1. PtCaSr2AsTe2 [P63/mmc], V(Ca)^{×} center, at the Ca-rich extreme: r²SCAN E_form 5.9 eV